Computed values

Crystal	System	Method	Remark	log K at 25 °C
the aqueous equilibrium [Ge(OH)6]²⁻ + C6H6O ⇌ [Ge(C6H5O)(OH)5]²⁻ + H2O	ligand, in any protonation state: phenolate	PBE0-D3(BJ)/SMD//B3LYP-D4 with no outer waters	not checked against measurements, and ωB97M-V/SMD's mean absolute error on binding constants is 9.3 log units	0.5
the aqueous equilibrium [TeF2(OH)2] + HF ⇌ [TeF3(OH)] + H2O	-	PBE0-D3(BJ)/SMD//B3LYP-D4 with no outer waters	not checked against measurements, and ωB97M-V/SMD's mean absolute error on binding constants is 9.3 log units	0.7